Computed values

B2 AlCo by DFT-PBEsol -> magnetization M 0.00 μB per atom